Calculated properties

crystal	symmetry	system	functional	remark	result
otherwise H-saturated Si(110) surface	-	band of the twist of SiH2 bonded to Cl and Ge (one mode per cell) at the reacting site after the step SiH2Cl2(g) → SiH2Cl* + Cl* (at two bonded surface atoms (bare Ge and bare Ge)), 1.3 nm² supercell	r2SCAN+rVV10	the product may have lower forms	band position (harmonic approximation) 694 cm^-1; ν̃_harm with H replaced by ²H 498 cm^-1
4H-carborundum	P6₃mc	complex of substitutional Mg on the Si site and an interstitial O atom (Mg_{Si}–Oᵢ), 4H polytype, charge -2, C1 symmetry, local vibrational mode: the highest of 2 found about its light atoms, mainly a stretch of C-O	RPBE at r2SCAN's lattice	-	harmonic wavenumber ν̃ 1206 cm^-1
(101)-oriented alpha-cristobalite SiO₂ with 4.9 Q3 Si-OH surface sites per nm²	-	gain peak (mostly the antisymmetric C-H stretch of CH3 bonded to O) in the infrared difference spectrum (after less before, reacting groups only, field normal to the surface, 20 cm-1 line width) of the step O-H* + SiPh(OMe)3 → O-SiPh(OMe)2* + MeOH, 1.6 nm² supercell	r2SCAN+rVV10	such values missed their lab check in r2SCAN+rVV10; the product may have lower forms	band position (harmonic approximation) 3098 cm^-1
surface-hydroxylated α-Al₂O₃(0001) with bridge-bonded OH at an areal density of 15.3 nm⁻²	-	band of the antisymmetric Mo-O stretch of O bonded to two Al and Mo (mixed with the bend of OH bonded to two Al; skeletal bend at Al bonded to six O; one mode per cell) at the reacting site after the step O-H* + O-MoF5* → (O)2MoF4* + HF (earlier: MoF6 binds at O-H and loses F as HF), 1.4 nm² supercell	rev-vdW-DF2	such values missed their lab check in r2SCAN+rVV10; the product may have lower forms; less sure, as it couples to atoms that were held	band position (harmonic approximation) 719 cm^-1
β-trisilicon tetranitride	P6₃/m	complex of substitutional Al on the Si site and an interstitial H atom (Al_{Si}–Hᵢ), charge 0, C1 symmetry, local vibrational mode: the 4th highest of 5, mostly of atoms other than the defect's H, in a phonon gap	r²SCAN	its lab check passed, but had no case like this	harmonic wavenumber ν̃ 819 cm^-1; harmonic frequency with the defect's H replaced by D 796 cm^-1; harmonic wavenumber after ¹⁴N → ¹⁵N isotope substitution at an N site 1.06 Å from the defect H atom 801 cm^-1
wurtzite gallium mononitride	P6₃mc	complex of substitutional In on the Ga site and an interstitial H atom (In_{Ga}–Hᵢ), charge +1, Cs symmetry, local vibrational mode: the highest of 6, mainly a stretch of N-H	HSE06 at r2SCAN's lattice	-	harmonic wavenumber ν̃ 3305 cm^-1
hydroxylated monoclinic HfO2(-111), with 2.3 terminal OH and 2.3 bridging OH per nm²	-	band of the bend of OH bonded to Hf (3 modes per cell) at the reacting site before the step O-H* + HfI4 → O-HfI3* + HI, 1.3 nm² cell	PBEsol	such values missed their lab check in r2SCAN+rVV10	intensity-weighted ⟨ν̃_harm⟩ 687 cm^-1
clean Co(0001)	-	band of the umbrella of CH3 bonded to C (one mode per cell) at the reacting site after the step EtSH → SEt* + H* (EtSH dissociates at a bond to H), 0.8 nm² supercell	r2SCAN+rVV10	such values missed their lab check in r2SCAN+rVV10; the product may have lower forms	band position (harmonic approximation) 1384 cm^-1
gaseous COS⁺	-	doublet, cation of: carbonyl sulfide	ωB97X-D3(BJ)	-	harmonic wave number ν̃ of vibration 1 of 4 in order of increasing energy 418 cm^-1; harmonic wave number ν̃ of vibration 2 of 4 in order of increasing energy 477 cm^-1; harmonic wave number ν̃ of vibration 3 of 4 in order of increasing energy 726 cm^-1; harmonic wave number ν̃ of vibration 4 of 4 in order of increasing energy 2211 cm^-1
cubic boron nitride	F4̄3m	interstitial H atom (Hᵢ), charge -1, C3v symmetry, local vibrational mode: the 2nd highest of 2, a bend or wag of H across its bond to B, 2-fold degenerate	HSE06 at r2SCAN's lattice	-	harmonic wavenumber ν̃ 1954 cm^-1
otherwise H-saturated Ge(110) surface	-	band of the antisymmetric deformation of GeH3 bonded to Ge (2 modes per cell) at the reacting site before the step GeH3* → GeH* + H2(g) (at two bonded surface atoms (Ge-GeH3 and Ge-H)), 1.4 nm² supercell	r2SCAN+rVV10	-	intensity-weighted ⟨ν̃_harm⟩ 874 cm^-1; ν̃_harm with H replaced by ²H 621 cm^-1